Simulation summary

* Pd2OCl2(101) slab (I41/amd): r2SCAN+rVV10 surface energy 0.7 J/m²